Simulation summary

1. Mn3Ru3In2C2 in P-4m2: RPBE magnetization M 0.60 μB per atom
2. Mg2Nb in Fddd: PET-OMat-S (machine-learned potential) atomic volume 22.0 Å3/atom
3. LaFeS3 in R3m, at 4.5 GPa: GGA-PBE cell length a 6.388 Å, lattice parameter c 7.775 Å, volumetric mass density 5.275 g/cm3, average nearest-neighbor distance 2.361 Å
4. rutile tin(IV) oxide, +3% biaxial strain in the (001) plane: GGA-PBE strain energy E_s 16.03 meV atom⁻¹, average of the two in-plane principal stresses (tension taken as positive) 6.262 GPa